tetragonal AgCuMgGeTe4 (space group I-4, tetragonal) | r2SCAN meta-GGA | net spin moment 0.00 μB per atom
LaZnAlP2O (space group R3m) | HSE06 hybrid DFT | net spin moment 0.00 μB per atom
rhombohedral Y2GeSe (space group R-3m, rhombohedral) | r2SCAN meta-GGA | net spin moment 0.00 μB per atom
Sn2SeS (space group Pmc21) | HSE06 hybrid DFT | net spin moment 0.00 μB per atom
MgInAsSe (space group R3m) | HSE06 hybrid DFT | net spin moment 0.00 μB per atom
cubic CaAu2 (space group Fd-3m, cubic) | r2SCAN meta-GGA | net spin moment 0.00 μB per atom
ZnSc8Hf6N15 (space group C2/m) | GGA-PBEsol | net spin moment 0.00 μB per atom
tetragonal Th4TiGe4MoN14 (space group P-4, tetragonal) | HSE06 hybrid DFT | net spin moment 0.00 μB per atom
monoclinic CaDyTiNbO4N2 (space group Pc, monoclinic) | r2SCAN meta-GGA (remark: 4f moments left out) | net spin moment 0.00 μB per atom
cubic BaPd3Ti4O12 (space group I23, cubic) | r2SCAN meta-GGA | net spin moment 0.00 μB per atom
tetragonal NaLi2CuH4 (space group I-42m, tetragonal) | HSE06 hybrid DFT | net spin moment 0.00 μB per atom
ScTi3S4 (space group P-6m2) | r2SCAN meta-GGA (remark: the magnetic order is undecided) | net spin moment 0.12 μB per atom
orthorhombic Rb4NbInP4 (space group I222, orthorhombic) | r2SCAN meta-GGA | net spin moment 0.00 μB per atom
hexagonal CsAuI2 (space group P63/mmc, hexagonal) | HSE06+D3 | net spin moment 0.00 μB per atom
cubic ordered Cs0.5K0.5I (space group Fd-3m, cubic) | r2SCAN+rVV10 | net spin moment 0.00 μB per atom
NiGe (space group P6/mmm) | r2SCAN meta-GGA | net spin moment 0.00 μB per atom